compound & system & functional & remark & result \\
\hline
clean GaAs (110) facet & reaction H2Se(g) → SeH* + H* (dissociative adsorption; SeH goes to the Ga atom and H to the As atom) at two bonded surface atoms (bare Ga and bare As), 1.35 nm² simulation cell & HSE06-D3(BJ)//r²SCAN+rVV10 & r2SCAN+rVV10 missed its lab check on barriers & activation barrier (from the adsorbed state) 0.84 eV; transition-state energy (relative to the separated reactants) -0.19 eV; reverse barrier 1.09 eV \\
4-atom Pt cluster on θ-TaN(0001) terminated by one monolayer of NH in the next N positions & most favorable adsorption geometry found, cluster unreacted with the surface & GGA-PBEsol & the same calculation in r2SCAN+rVV10 missed its lab check; a larger cell may hold a lower, longer shape; rests on an intact structure that is metastable against reacting with the surface; the program warned about an electronic state; an idealized termination & binding energy per atom against free atoms (positive if bound) 3.87 eV \\